compound  space group  system  method  remark  result
amorphous phase of InGaZnO4 (270 K/ps quench)  -  In atom (bonded to 6 O at 2.05 to 2.50 Å), defect-free quenched configuration #2  LAK on r2SCAN geometries  such values missed their lab check, which had only other elements; a learned potential made the glass  indium-115 quadrupolar coupling C_Q 206 MHz
2H-WSe2  P63/mmc  P on Se's site next to interstitial H, 2H polytype, at the measured lattice, charge 0, C3v symmetry, local vibrational mode: the highest of 4, mainly a stretch of P-H  DFT-r2SCAN  -  Δω_harm (H→D at the defect) -688.3 cm^-1; ν(H)/ν(D) (harmonic, H → D at the defect) 1.392
OH-terminated amorphous HfO2 (6.7 OH nm⁻²)  -  C atom (in C5H9O2; bonded to 3 H and C; one of 3 alike) of reacted tBuCOOH (split into C5H9O2 (on Hf) and H (on O)), adsorbed at a surface density of 0.84 × 10¹⁴ per cm²  r2SCAN ΔSCF on r2SCAN+rVV10 geometries  its lab check passed, but had no case like this; one small patch, and a learned potential made the glass; other products may be lower  C 1s binding energy (referenced to the vacuum level of the adsorbate-free surface, calibrated to one measured line) 289.91 eV
amorphous In-Ga oxide (In:Ga = 1:1)  -  Ga atom (bonded to 4 O; 3.77 Å from the defect) at an O vacancy (charge +2; the missing O was bonded to 3 In; nearest metals In at 1.9 Å, In at 2.3 Å, In at 2.4 Å, In at 3.1 Å and Ga at 3.2 Å)  DFT-r2SCAN  such values missed their lab check; a learned potential made the glass; the sign means little, as η is near 1  NQCC C_Q for Ga-71 8.6 MHz; η (EFG) 0.97
SiO2 glass with six Si atoms per OH group (represented by Si36O75H6)  -  reaction Si-O + H2 → Si-H + H-O of one molecule with one Si-O bond, single typical site: bond length 1.61 Å, Si under attack with 4 O neighbors, departing O with 2 Si neighbors and a bond angle of 134°  PBE0-D3(BJ) on r2SCAN+rVV10 geometries  not checked against measurements; the glass is a bond-switching model  E(pre-reaction complex) − E(empty glass) − E(free molecule) -0.12 eV
T-phase (P42/nmc) ZrO2 (112) film with 8 layers of metal ions and vacuum on both sides  -  hkl in the 3.6 × 3.6 × 5.2 Å cell setting, 3 H2O/37 Å² adsorbed on each face  LDA on r2SCAN+rVV10 geometries  not checked against measurements; it may have no barrier to the lower form; only metastable  formation energy relative to monoclinic P21/c bulk and gas-phase H2O at 0 K -80.7 meV per cation
(2×1) phase of H-covered Si(001)  -  band of the rock of BH2 bonded to two Si (one mode per cell) at the reacting site after the step BH3(g) + H* → BH2* + H2(g) (at a surface Si atom), 2.4 nm² surface cell  rev-vdW-DF2  the product may have lower forms  harmonic frequency ω 541 cm^-1
the reaction C2H5* + O* → CH3CH* + OH* on Ru(10-15)  -  -  rev-vdW-DF2  -  C-H bond length in the transition state (breaking bond) 1.39 Å; d_TS(H-O), forming bond 1.33 Å; magnitude of the imaginary vibrational wavenumber at the saddle point, slab kept rigid 1439 cm^-1; Bader charge on the adsorbate in the transition state (net) -1.02 e; ZPE(TS) − ZPE(reactant state) -0.14 eV
orthorhombic rhodium silicide(111) slab  Pnma  outer planes as cut: Rh/Si2/Rh/Si at depths of 0.0/0.1/0.3/0.4 Å, axes: 5.6 × 3.1 × 6.4 Å  RPBE//rev-vdW-DF2  not checked against measurements  WF 4.66 eV
cerium-doped ZrO2 in the polar Pca2_1 phase, Ce on 9.38% of cation sites  -  fully relaxed (zero stress), one Zr29Ce3O64 SQS realization, single ferroelectric domain, Voigt axes 1 ∥ long lattice vector and 3 ∥ P counted from fluorite  r2SCAN+rVV10  -  electronic (clamped-ion) part of the piezoelectric coefficient e33 0.65 C/m²; internal-strain part of the piezoelectric stress constant e33 -2.49 C/m²; clamped-ion elastic modulus C33 415 GPa
*CH2NC → *CH2 + *CN on the Si-terminated (111) facet of CoSi2  -  -  r2SCAN+rVV10//rev-vdW-DF2  the same calculation in rev-vdW-DF2 missed its lab check  activation energy from the adsorbed reactant 1.06 eV
clean (100) surface of TiN  -  reaction [C4H9S]* + RuCp2 → C5H5* + [C4H9S]Ru(C5H5) (RuCp2 = bis(cyclopentadienyl)ruthenium) at a full inhibitor layer of butanethiol (bound by BuSH → C4H9S* + ½ H2; 5.6 per nm²), 1.78 nm² surface unit cell, gas-phase pressure of 10 Pa  transition-state theory on r2SCAN+rVV10  not checked against measurements; from a constrained structure, not a true saddle; the final products' energy is unknown; the reference layer relaxed to a lower form; with estimated vibrations  log10 of the site-normalised net rate (s⁻¹) at 150 °C, parallel reactions not considered -78.3; log10 of the site-normalised net rate (s⁻¹) at 250 °C, parallel reactions not considered -63.3; log10 of the site-normalised net rate (s⁻¹) at 350 °C, parallel reactions not considered -53.1
electron-impact ion-pair formation from gas-phase SiCl2(NiPr2) yielding SiCl2⁻ and rearranged NiPr2⁺  -  -  PBE0-D3(BJ)//ωB97X-D3(BJ)  not checked against measurements  0 K thermochemical threshold energy 6.11 eV
the gas-phase dissociation C4H2⁺ → C2H⁺ + C2H  -  parent molecule: butadiyne  ωB97M-V//ωB97X-D3(BJ)  not checked against measurements  reaction energy for dissociation at 0 K 8.75 eV
pristine NiSi(010) in the Pnma setting with b as the smallest lattice parameter  -  Cl atom (in Cl4Mo; bonded to Mo, and to Si of the surface; one of 2 alike) of reacted MoCl5 (split into Cl4Mo (on Ni and Si) and Cl (on Si)), adsorbed at a surface density of 0.89 × 10¹⁴ per cm²  PBEsol ΔSCF on r2SCAN+rVV10 geometries  not checked against measurements; the thin slab distorts; the surface is metastable, as it has a lower form; other products may be lower  BE(Cl 2p3/2) + Φ(adsorbate-free surface) − BE(Cl 2p3/2, Cl bonded to H in HCl gas) -3.63 eV
an extra Al atom in hydrogenated amorphous silicon carbide (SiC:H) with 42% H  -  charge +1, Fermi level at mid-gap, mean over cells' lowest sites  r2SCAN+rVV10 on r2SCAN geometries  not checked against measurements; the glass is a bond-switching model  formation energy with μ_Al = E(bulk Al) 1.51 eV; solution energy relative to a free Al atom -2.23 eV
4L MoS2 (AbA/BcB/CaC/AbA)  -  stacking listed bottom to top, anions in uppercase, symmetric dual-gate doping, electronic temperature 300 K, fixed atomic positions  rev-vdW-DF2  not checked against measurements  fraction of carriers in layer 1 from the bottom at a hole density of 3×10¹³ cm⁻² 0.11; fraction of carriers in layer 2 from the bottom at a hole density of 3×10¹³ cm⁻² 0.28; fraction of carriers in layer 3 from the bottom at a hole density of 3×10¹³ cm⁻² 0.38; fraction of carriers in layer 4 from the bottom at a hole density of 3×10¹³ cm⁻² 0.23; fraction of carriers in layer 1 from the bottom at a hole density of 1×10¹³ cm⁻² 0.05; fraction of carriers in layer 2 from the bottom at a hole density of 1×10¹³ cm⁻² 0.28
intermediate in the gas-phase ligand metathesis CuCl + Al(CH3)3 → Cu(CH3) + Al(CH3)2Cl  -  in the singlet state, with the new bonds and those yet to be cleaved  ωB97X-D3(BJ)  -  S − ΣS(free reactants) at 298 K, 1 bar -151.7 J/(mol K); r_Cu–Al (extra reactant–reactant bond) 2.38 Å; Mayer bond index of the additional Cu–Al bond joining the two reactants 0.25; Hirshfeld group charge Q of the atoms originating from the first reactant 0.16 e
zincblende boron phosphide  F-43m  Cu in an interstitial position, N_defect = 1e20 cm^-3, charge state +1, free-carrier scattering omitted  PBEsol (partly with r2SCAN force constants) + T-matrix and Boltzmann transport  the same calculation in r2SCAN missed its lab check on dopants that give free carriers  lattice thermal conductivity κ_L at 300 K for a boundary mean free path of 20 nm 28.3 W/m-K; lattice thermal conductivity κ_L at 300 K for a boundary mean free path of 100 nm 67.0 W/m-K; lattice thermal conductivity κ_L at 300 K for a boundary mean free path of 1000 nm 113 W/m-K
bare Pt(111) surface  -  one impact of a neutral 14.3 eV Xe atom, incidence angle 45° from the surface normal, impact parameters 1.71 and 0.47 Å to two top-layer Pt atoms, slab at 0 K  r2SCAN molecular dynamics  not checked against measurements; one trajectory, not a mean  number of substrate bonds left broken 0.00
wurtzite AlN alloyed with Nd at 4.17% of the cation sites  -  zero external stress, random alloy modelled by one Al46Nd2N48 SQS  DFT-PBEsol  the same calculation in r2SCAN+rVV10 missed its lab check  kt2 (electromechanical coupling) 7.7 %
alpha-gallium nitride  -  Fe in an interstitial position, charge +2, spin 2, about Cs symmetry, nucleus: Ga with 4 N at 1.93 to 1.99 Å, 3.91 Å from the atom with the most spin  PBEsol on HSE06 geometries  -  e²qQ/h for ⁶⁹Ga 19.3 MHz; atomic spin population (Voronoi partitioning) 0.020 electrons
reaction H2* + Cl* → HCl* + H* on Mo/Si-terminated tetragonal MoSi2(110)  -  -  RPBE//rev-vdW-DF2  -  activation barrier from reactants adsorbed at infinite separation 1.33 eV
reaction Ru(Me-amd)(CO)* → Ru(Me-amd)* + CO* on Ru/Si-terminated CsCl-type RuSi(110)  -  Me-amd: N,N'-dimethylacetamidinate  r2SCAN+rVV10//rev-vdW-DF2  the same calculation in rev-vdW-DF2 missed its lab check  activation energy from the adsorbed reactant 0.99 eV